DFT results

PbSnSSe (No. 8) was studied in MACE-MPA-0 (machine-learned potential), where its Voigt–Reuss–Hill shear modulus equals 14.55 GPa, its aggregate Young's modulus Y (VRH) equals 38.62 GPa, its highest zone-center phonon frequency of the computed cell equals 192.8 cm^-1, its enthalpy of mixing ΔH_mix from the C2/m end members Pb₂SSe and Sn₂SSe equals 0.598 meV atom⁻¹, its ν_H equals 0.327 and its polycrystalline longitudinal sound velocity equals 2.947 km s⁻¹.

Within mBEEF, ordered Sn₀.₅Ge₀.₂₅Si₀.₂₅ (No. 25) (0.5 GPa) is found to have an average volume per atom of 27.5 Å³/atom.

Within PET-OMat-S (machine-learned potential), NiCu3Mg2 (P-3m1) (on the lattice of NiCu3Al2) is found to have a lowest Γ-point phonon frequency excluding acoustic modes (imaginary reported as negative) of 60.36 cm^-1.

Within DFT (PBEsol), InIr₂Ti (No. 123) is found to have a θ_D from the mean sound velocity of 336.3 K.

Within HSE06 hybrid DFT, Cd2In2O5 (R3m) (on the lattice of Zn2In2O5) is found to have an average nearest-neighbour interatomic distance of 2.062 Å and a mean Cd-site bond distance (CN = 4) of 2.086 Å.

Within DFT (PBEsol), LiC₂N₂Br (No. 12) is found to have a formation energy of 0.16 eV/atom.

Al₅Ga₃As₄P₄ (No. 160) was studied in r2SCAN-L, where its hole effective mass (harmonic mean over directions) equals 0.288 m₀.

Within SevenNet-l3i5 (machine-learned potential), vanadium disilicide (VSi₂) (No. 70) (biaxially strained by -1.5% in the (100) plane, cell otherwise fixed) is found to have an E_strain of 7.372 meV atom⁻¹ and a mean in-plane stress (negative in compression) of -6.391 GPa.